DFT results

1. amorphous In-Ga-Zn oxide (In:Ga:Zn = 1:3:2), hydroxyl's O at interstitial H (charge +1): LAK ΔSCF on r2SCAN geometries (remark: a learned potential made the glass) O 1s ΔBE spread (1σ over 21 sites) 0.38 eV
2. interstitial H near the interface of amorphous Al2O3 on amorphous InGa3Zn2O8, 0.6 Å into the amorphous InGa3Zn2O8 from interface 1, bonded to 1 O at charge +1, bonded to 1 Zn at charge -1: HISS (remark: one site in one model; a metastable level in HSE06; the same calculation in HSE06 missed its lab check) thermodynamic transition level ε(0/-1) relative to the valence band maximum of amorphous InGa₃Zn₂O₈ 2.21 eV
3. non-crystalline In-Ga oxide of metal composition In:Ga = 1:1, In atom (bonded to 6 O; 2.74 Å from the defect) at an O vacancy (charge +2; the missing O was bonded to 3 In and 1 Ga; nearest metals Ga at 2.0 Å, In at 2.3 Å, In at 2.5 Å, In at 2.7 Å and In at 3.3 Å): DFT (r2SCAN) (remark: not checked against measurements; a learned potential made the glass; without the cell's charged background, about 0.2 eV higher per unit of positive charge; with the core hole its sign may differ) In 1s binding energy shift without final-state effects, relative to the In average in the defect-free film -0.07 eV, ΔEB(In 1s, initial state) with respect to the same site in the defect-free cell 0.14 eV
4. O-covered Ir(111) (0.25 ML, fcc sites, 2×2), surface Ir atom (bonded to H and 9 Ir; 1.2 Å below the adsorbate-free surface's top heavy atom; one of 2 alike) beside intact adsorbed SiMe2(NMe2)2, coverage 0.98 per nm²: r2SCAN on r2SCAN+rVV10 geometries ground-state QTAIM charge of Ir -0.04 e, QTAIM charge of Ir in the presence of the core hole, including the hole's charge -0.20 e
5. I41/amd TiO₂ (anatase) as a freestanding (001) slab 6 cation layers thick, 2×2 cell, with 3 × (O replaced by NH) on each face per 57 Å² cell: one-shot HSE06 on r2SCAN+rVV10 orbitals and geometries (remark: not checked against measurements; sensitive to the arrangement of H; the k-mesh can miss a band edge) IP (average of both sides) 6.01 eV
6. P21/c monoclinic phase of Hf₀.₇₅Zr₀.₂₅O₂ with La dopants at 12.5% of cation sites and charge-neutralizing O vacancies at 3.12% of sites, stress-free, one quasi-random Hf21Zr7La4O62 cell: r2SCAN+rVV10 average Born effective charge of La 4.27 e, average Born effective charge of Hf 5.12 e, average Born effective charge of Zr 5.15 e, average Born effective charge of O -2.59 e
7. a-Al₂O₃ with an OH site density of 7.2 sites/nm², reaction O-H* + MoO2Cl2 → O-MoO2Cl* + HCl at a full inhibitor layer of benzotriazole (bound by benzotriazole + OH* → C6H4N3* + H2O; 3.6 per nm²), 1.11 nm² cell: r2SCAN+rVV10 (remark: one patch of a glass that a learned potential made; the slab has a lower form) q_Bader of the reacting O atom at the transition state -1.41 e, q_Bader of the reacting H atom at the transition state 0.46 e, q_Bader of the reacting Mo atom at the transition state 2.56 e, q_Bader of the reacting Cl atom at the transition state -0.57 e
8. the gas-phase dissociative electron attachment e⁻ + BHCl → BH⁻ + Cl: CCSD(T)//ωB97X-D3(BJ) (remark: not checked against measurements) thermochemical threshold Eth(0 K) 4.18 eV
9. gaseous RuCl2Br, name: bromodichlororuthenium: ωB97X-D3(BJ) Hirshfeld charge of the ruthenium atom 0.47 e, Hirshfeld atomic charge of each Cl -0.19 e, Hirshfeld charge of the bromine atom -0.08 e, Hirshfeld spin on Ru 2.33, integrated spin density on each Cl atom (Hirshfeld partitioning) 0.22, Hirshfeld spin on Br 0.22
10. the gas-phase dissociation ZrCpH3 → ZrH3 + Cp: CCSD(T)//ωB97X-D3(BJ) (remark: not checked against measurements) bond strength (BDE, 0 K) 4.82 eV
11. rutile TiO2 with 1 Hf for Ti in 8 formula units, (110) film clamped to the lattice of IrO2, space group Imm2: r2SCAN+rVV10 (remark: not checked against measurements; functionals give different space groups; for one orientation of the dopants) effective coordination number (ECoN) of Hf 5.8, maximum displacement of hafnium atoms from their ideal sites 0.08 Å, maximum displacement of oxygen atoms from their ideal sites 0.10 Å
12. amorphous InGaZnO4 (cooled at 270 K/ps), Zn atom (bonded to 4 O; 2.93 Å from the defect) at an O vacancy holding one H (charge +1; as H on metal; the missing O was bonded to 1 In and 3 Zn; nearest metals Zn at 1.9 Å, Zn at 2.3 Å, In at 2.6 Å, Zn at 2.9 Å and Ga at 3.2 Å): DFT (r2SCAN) (remark: such values missed their lab check; a learned potential made the glass; includes a lasting rearrangement of the glass; the sign means little, as η is near 1) ⁶⁷Zn quadrupole coupling constant (C_Q) 24.0 MHz, quadrupolar asymmetry parameter ηQ 0.91